First-principles data

HSE06+D3(BJ) gives the monoclinic MgSnO2 (010) surface in P2_1/m, #11 (film thickness 3.5 Å) a computed lowest direct band-gap energy E_dir of 2.767 eV.

PBEsol predicts that CaMnFeP2 in I-4m2 has a near-Fermi-level density of states (DOS, window half-width ≈ 0.2 eV) of 0.875 states/eV per atom.

PBE predicts that a neutral P monovacancy (VP) in tetragonal LiFeP in P4/nmm, #129 (24-atom supercell, referenced to the pure elements) has an E_form of 3.73 eV.

LDA predicts that the (001) surface of MgFe2O3 in I4/mmm (6.4 Å film) has a work function Φ of 3.17 eV.

r²SCAN+D3(BJ)-ATM predicts that a C-on-N substitution (CN) (next to 3 Mo and 3 W) in trigonal TaW2Mo2N5 in P3m1, #156 (1 in every 20 substituted) has a substitution energy of -0.28 eV.

LDA gives the orthorhombic Pd2InAs (100) surface in Pmn2_1, #31 (film thickness 3.5 Å) a work function Φ of 4.51 eV.

PBE gives a P-on-C substitution (PC) in trigonal Zr4Al2CS in P-3m1, #164 (1 in every 4 substituted) a near-Fermi-level density of states (DOS, window half-width ≈ 0.4 eV) of 0.458 states/eV per atom.

rev-vdW-DF2 predicts that the orthorhombic AuCuSn2 (010) surface in Pnnm, #58 (film thickness 7.3 Å) has a work function Φ of 4.35 eV.

r²SCAN gives the rocksalt VC (001) surface in Fm-3m, #225 (film thickness 6.2 Å) (remark: doubtful: it includes the strain energy of another functional's geometry) a surface energy σ of 1.33 J/m2. When VC (Fm-3m) is measured, the mean surface energy is 1.35 J/m².

PBEsol gives the tetragonal NbAs (100) surface in I4_1md, #109 (film thickness 3.4 Å) an average nearest-neighbour interatomic distance of 2.502 angstrom, a slab thickness between the outermost nuclei of 4.926 angstrom and a minimum interatomic distance of 2.463 angstrom.

MACE-MPA-0 (machine-learned potential) predicts that cubic Zn3Pb in Pm-3m, #221 has a formation energy from the elements of 0.20 eV/atom.

LDA predicts that tetragonal CoCu in P4/mmm, #123 has a K0 of 221 GPa.

LDA gives hexagonal TaMoSe4 in P-6m2, #187 a near-Fermi-level density of states (DOS, window half-width ≈ 0.4 eV) of 0.370 states/eV per atom.

HSE06@PBE predicts that the wurtzite CdS (11-20) surface (film thickness 10.5 Å) has a computed bandgap of 2.55 eV. Measurements on bulk CdS (hexagonal, P63mc) find a band gap of 2.42 eV.

HSEsol predicts that chalcopyrite ZnGeP2 in I-42d has a computed maximum gap around the Fermi energy of 1.820 eV and a computed highest occupied to lowest unoccupied eigenvalue gap of 1.820 eV. Measurements on it find a band gap of 2.2 eV (chalcopyrite, 0 K, direct).

vdW-DF-cx predicts that trigonal SnGeSi in P3m1, #156 has a near-Fermi-level density of states (DOS, window half-width ≈ 0.2 eV) of 0.041 states/eV per atom.